Simulation summary

LaPt2Al2 (space group P4/nmm, no. 129) | r2SCAN | cell volume per atom: 19.5 Å³/atom
Sr5La2V2O11 (space group I4/mmm) | r2SCAN+U | cell volume per atom: 14.9 Å³/atom
Li2NpSe3 (space group Cmmm) | r2SCAN | cell volume per atom: 24.7 Å³/atom
BiMg4AlTe4 (space group R3m) | r2SCAN | cell volume per atom: 33.5 Å³/atom
K2NaCuGe4 (space group Pmmn) | PBE | cell volume per atom: 28.6 Å³/atom
TlOs(PO4)2 (space group P-3, no. 147) | r2SCAN | cell volume per atom: 14.5 Å³/atom
KLi2F3 (space group Immm, no. 71) | r2SCAN | cell volume per atom: 11.4 Å³/atom
Sr3Mn2Al2As2O5 (space group I4/mmm) | r2SCAN | cell volume per atom: 14.8 Å³/atom